Simulation summary

[HSE06-D3(BJ)//r²SCAN+rVV10] α-quartz SiO2(10-10) with 7.6 vicinal silanols per 100 Å², etch step (*O)SiF3 + HF(g) + NH3(g) → *OH + NH3(g) + SiF4(g) (HF breaking the last Si-O back bond, with NH3 as the proton's relay; once the site has reacted with 2 HF), A_cell = 1.31 nm² (remark: not checked against measurements; a proton is already shared or passed in the adsorbed state): co-adsorption energy of both molecules before reaction (negative if bound) = -1.67 eV